{"formula": "yttrium hafnium nitride (Y5HfN6)", "sg": "C2/m, #12", "case": "(131) facet, terminated by N over Y5HfN4", "xc": "r2SCAN", "work function [eV]": 1.82}
{"formula": "lanthanum rhodium zinc silicide (LaRh2ZnSi)", "sg": "P4/nmm, #129", "case": "(101) facet, terminated by half a layer of La over RhZn", "xc": "r2SCAN", "outer atoms move out from slab middle (La) [Å]": -0.28}
{"formula": "lanthanum iron aluminum germanide (La3FeAl3Ge2)", "sg": "P-62m, #189", "case": "(0001) facet, terminated by Al3Ge2 over La3Fe", "xc": "r2SCAN", "work function [eV]": 4.69}
{"formula": "diamond-cubic Ge", "sg": "Fd-3m", "case": "interstitial Fe", "xc": "r2SCAN with HSE06 band edges", "remark": "further charges may be stable", "emission width at 300 K (hole capture at charge 0) [eV]": 0.25}